formula	space group	system	functional	remark	result
gaseous SiCl3(OPh)⁻	-	doublet, anion of: trichloro(phenoxy)silane	ωB97X-D3(BJ)	-	∠(Cl–Si–O)_max 106 °
gas-phase reaction MgCp(iBu) → MgCp + iBu	-	-	a collision-limit estimate on r2SCAN-D4//PBE0-D3(BJ)	not checked against measurements	maximum possible log10 k∞ at 200 °C, k∞ in s⁻¹ -6.2; maximum possible log10 k∞ at 300 °C, k∞ in s⁻¹ -1.7; maximum possible log10 k∞ at 400 °C, k∞ in s⁻¹ 1.4
W(110) surface reaction C2(ad) → 2 C(ad)	-	-	RPBE//rev-vdW-DF2	not checked against measurements	reaction energy relative to isolated adsorbed species, without coadsorbate interactions 0.37 eV
AlMe2Cl adsorbed on α-cristobalite SiO2(101) with 4.9 F per nm²	-	undissociated, 0.61 molecules/nm²	rev-vdW-DF2//r2SCAN+rVV10	not checked against measurements	E_ads (vs. ½ [AlMe2Cl]2) 0.15 eV
gas-phase dissociative ionization e⁻ + InMe(OSiH3) → InMe + SiH3O⁺ (rearranged) + 2 e⁻	-	-	CCSD(T)//ωB97X-D3(BJ)	not checked against measurements	minimum energy thermochemically required for the reaction at 0 K 8.94 eV
Ni₂ZrSn	Fm3̄m, cubic	structure optimized with r2SCAN	LAK + Boltzmann transport with a constant mean free path	the same calculation in r2SCAN missed its lab check	apparent Hall density at T = 295 K based on the magnitude of the average R_H 1.81 ×10²² cm⁻³; Hall mobility at 295 K divided by the mean free path in nm 2.42 cm²/Vs
O vacancy near the interface of HfO₂/SiO₂ on Si(001)	-	0.7 Å into the amorphous SiO2 from interface 1, the upper (001) face of Si against SiO2, total charge 0, reaction: Si-Si + HF → Si-F + H-Si	HISS	one path at one site in one model; an end point may not be fully relaxed; not checked against measurements	reverse barrier 3.13 eV
amorphous AlOF	-	ligand transfer F* + HCl → Cl* + HF, which hands Cl to a top Al atom (originally bonded to 4 F and 2 O), 1.39 nm² cell	r2SCAN+rVV10	not checked against measurements; one site of one small amorphous model; the starting site has a lower form	adsorption energy before reaction (negative if bound) -0.70 eV; energy of the separated products relative to the separated reactants 0.33 eV; reaction energy from the separated reactants to the adsorbed products, before desorption -0.31 eV; energy of the desorbed gaseous product relative to its adsorbed state 0.64 eV
the reaction Ru(PhEt)(chd)* + O* → Ru(chd)* + cyclo[C(CH2CH3)CH(O)CHCHCHCH]* on Ru(10-15)	-	PhEt: ethylbenzene, chd: 1,3-cyclohexadiene	harmonic transition-state theory on rev-vdW-DF2	this method missed its lab check on barriers; a bond is so stretched that an adsorbate may be little more than its pieces; the saddle is only one stage's, and another may be higher; the barrier may be far too high, as the path may not begin at the reactant's lowest pose; the path may not begin at the reactant's pose; DFT didn't follow the whole path	log₁₀(k_1/s⁻¹), forward step, per site with θ = 1 for each adsorbed reactant, T = 200 °C -15.2; log₁₀(k_1/s⁻¹), forward step, per site with θ = 1 for each adsorbed reactant, T = 300 °C -10.3; log₁₀(k_1/s⁻¹), forward step, per site with θ = 1 for each adsorbed reactant, T = 400 °C -6.8
cobalt	P6₃/mmc, hexagonal	cleavage fracture along a (0001) sheet of H_i defects, H on the relaxed fracture surface, cleaved across a 1.98 Å interplanar gap, 38.25 H atoms/nm² in the plane (2 per primitive planar cell), neutral supercell	PBEsol	-	q_Bader(H) -0.22 e; closest H-Co contact 1.689 Å; vertical position of H with respect to the outermost host atom (positive outward) 0.92 Å; local magnetic moment on H 0.02 μB
gaseous NS	-	name: nitrogen monosulfide	ωB97M-V//ωB97X-D3(BJ)	-	electron affinity E(optimized neutral) − E(optimized anion) 1.25 eV
hcp Ru(0001) / about 5 Å of melt-quenched TaN / hcp Ru(0001) junction	-	minimum-energy sample out of 3 small ones, bottom layer first, close-packed directions ∥	r²SCAN	a learned potential made the glass	net Bader charge of the lower Ru normalized to interface area -3.0 e/nm²; net Bader charge per unit area of the TaN 6.2 e/nm²; σ_Bader(Ru, top) -3.2 e/nm²
reaction NH2* + NH* → NH3* + N* on N-terminated ε-TaN(10-11)	-	-	rev-vdW-DF2	this method missed its lab check	reaction barrier referenced to the separately adsorbed reactants 1.43 eV
gaseous AlH(NHMe)	-	name: hydrido(methylamido)aluminium	binary-encounter-Bethe (BEB) theory on Hartree-Fock orbitals with an ωB97M-V threshold	not checked against measurements	peak total electron-impact ionisation cross-section 9.03 Å²; position of the maximum in the electron ionisation cross-section 64 eV
amorphous Ga₂O₃ (a-Ga₂O₃)	-	O atom (bonded to 3 Ga at 1.86 to 2.05 Å), defect-free, melt-quenched sample 3	LAK on r2SCAN geometries	such values missed their lab check; a learned potential made the glass	C_Q(¹⁷O) 6.19 MHz
an isolated pair of neutral As and Hf atoms	-	lowest electronic state found, relative to the separate atoms	scalar-relativistic PBE0	not checked against measurements; lacks spin-orbit coupling, which matters here	two-body interaction energy at 1.6 Å separation 11.26 eV; two-body interaction energy at 1.8 Å separation 2.026 eV; two-body interaction energy at 2 Å separation -1.985 eV; two-body interaction energy at 2.2 Å separation -3.279 eV
layered hexagonal (held flat) ZnO with Li on 16.7% of the cation sites and B on 16.7% of the cation sites	-	stress-free, one quasi-random Zn32Li8B8O48 cell	r2SCAN+rVV10	not checked against measurements	unit-cell parameter a 3.277 Å; c-axis lattice constant 4.485 Å
initially bare Cu(100), after adsorbing 11.8 H per nm²	-	reaction H(g) → H(surface), 1.01 nm² cell	RPBE//r2SCAN+rVV10	r2SCAN+rVV10 missed its lab check	cumulative average reaction energy up to this coverage, starting from zero -2.31 eV
a free-standing (100) film of 2 cation layers cut from non-polar orthorhombic (Pbcn) HfO2	-	indexed on a 4.9 × 5.7 × 5.2 Å cell, bare	r2SCAN+rVV10	not checked against measurements; the film left that phase as it relaxed, and what it became depends on the search	vertical distance from cation layer 1 to cation layer 2, counted from the surface and averaged over the upper and lower faces 2.670 Å
aqueous conversion of [CeF4(H2O)4] (dodecahedral, singlet) to [CeF4(H2O)2] (octahedral, singlet)	-	reaction balanced with liquid water	PBE0-D3(BJ)/SMD//B3LYP-D4 with no outer waters	not checked against measurements	standard Gibbs energy change at 25 °C -21.2 kJ/mol
4H-silicon carbide	-	Hᵢ defect, net magnetization 1 μB (q = 0), 0 μB (q = -1), metastable geometry for q = -1	HISS	one charge is never the lowest (negative U); such barriers missed their lab check, and real ones can be far lower	classical thermal barrier for electron capture from the 1D configuration-coordinate model, starting charge state 0 0.65 eV; Marcus barrier for electron capture in charge state 0 0.60 eV; Marcus hole-capture barrier, q = -1 0.16 eV
amorphous InGaZnO4 of low density (4.75 g/cm³)	-	O atom (bonded to 1 In, 1 Ga and 1 Zn; 3.39 Å from the defect) at interstitial H (charge -1; as a hydroxyl; nearest metals Ga at 2.4 Å, Zn at 2.7 Å, In at 2.7 Å, In at 2.9 Å and Ga at 2.9 Å)	LAK on r2SCAN geometries	such values missed their lab check; a learned potential made the glass; it may ionize in a larger cell; metals trap two of the electrons, and in HSE06 such forms are almost never as stable as charge +1	C_Q(¹⁷O) 4.43 MHz
the reaction CH2NH2* → CH2* + NH2* on Si-terminated TiSi(210) (axes b < c < a)	-	-	optB88-vdW//rev-vdW-DF2	the same calculation in rev-vdW-DF2 missed its lab check	intrinsic activation energy of the surface step, from the adsorbed reactant 0.98 eV
amorphous In-Ga-O with In:Ga = 1:5	-	Ga atom (bonded to 4 O; 3.86 Å from the defect) at an O vacancy (charge +2; the missing O was bonded to 3 Ga; nearest metals Ga at 2.0 Å, Ga at 2.2 Å, Ga at 2.3 Å, Ga at 3.2 Å and Ga at 3.9 Å)	r²SCAN	not checked against measurements; a learned potential made the glass; without the cell's charged background, about 0.2 eV higher per unit of positive charge; with the core hole its sign may differ	initial-state Ga 1s binding energy relative to the average for gallium in the defect-free film 0.12 eV; initial-state Ga 1s core-level shift (CLS) from the same atom's binding energy in the pristine structure 0.45 eV
interstitial Cd atom in fluorinated silicate glass (SiOF) containing 7% F	-	total charge +1, E_F halfway between the band edges, sample mean over cells with the metal at each cell's lowest-energy site	PBEsol on r2SCAN geometries	not checked against measurements; the glass is a bond-switching model	dissolution energy relative to bulk Cd 2.02 eV; E_sol (ref. free Cd atom) 0.82 eV
B3 aluminum phosphide	-	Sn_{P} defect	HSE06	-	shortest Sn–Al bond length, q = +2 2.59 Å; Sn displacement from the ideal lattice site, charge state +2 0.23 Å; shortest Sn–Al bond length, q = +1 2.58 Å; Sn displacement from the ideal lattice site, charge state +1 0.10 Å
diamond-cubic germanium	Fd3̄m, cubic	Sr_{Ge} defect, chemical potentials referenced to the elemental phases	r2SCAN with HSE06 band edges	an unsure finite-size correction; not converged with the cell's size; not checked against measurements	defect formation energy at mid-gap 2.03 eV; most stable charge state with the Fermi level at midgap -1 e
surface reaction MoO(OH)_ads → MoO₂_ads + H_ads on single-crystal Mo(111)	-	-	optB88-vdW//rev-vdW-DF2	this method puts whole depositions too far uphill	reaction energy relative to isolated adsorbed species, without coadsorbate interactions -0.73 eV
the second transition state in the aqueous oxidation of the Si-H bond of Si(SiH3)(OH)2-H (a cluster model of silicon) by peracetic acid	-	3 further explicit waters, etchant at 1 mol/L, multistep oxidation; at this point: H transfer	ωB97M-V/SMD//B3LYP-D4	-	Wiberg index of the scissile Si–H bond to the leaving group 0.85; IAO atomic charge at the Si centre 1.22 e; IAO charge on the leaving H -0.22 e
Al(Me-amd)(CH3)2 adsorbed on Rh(111)	-	Me-amd: N,N'-dimethylacetamidinate	optB88-vdW//rev-vdW-DF2	the same calculation in rev-vdW-DF2 missed its lab check on binding energies; some starts fell apart, so it may be short-lived	G_ads (harmonic), 10 Pa, 200 °C -0.77 eV; G_ads (harmonic), 10 Pa, 300 °C -0.42 eV; G_ads (harmonic), 10 Pa, 400 °C -0.08 eV
Pca2₁ Hf₀.₅Zr₀.₅O₂ with 3.12% Zn on cation sites, compensated by vacancies on 1.56% of O sites	-	ε_biax = -2%, (111) film, one Zr₁₆Hf₁₅ZnO₆₃ SQS, monodomain, axes: 1 long, 3 along P (P = 0 in fluorite)	r²SCAN	not checked against measurements	d33,eff of a clamped film along the film normal -3.77 pm/V
Mg-Ta co-doped wurtzite AlN with 8.33% Mg and 4.17% Ta on the cation sites	-	σ = 0, single SQS configuration, Al₄₂Mg₄Ta₂N₄₈	PBEsol	the same calculation in r2SCAN+rVV10 missed its lab check	optical dielectric constant normal to the c-axis 4.76; electronic contribution-only relative permittivity ε_∞,33, 3 ∥ c 5.02